DFT results

According to r²SCAN+rVV10, rs-CaO (16-f.u. supercell, 1 Ca replaced with Ba) (relaxed to zero stress) (remark: not checked against measurements) has a ΔE_mix vs. 0.937 CaO + 0.063 BaO, both rock salt of 73.2 meV per formula unit.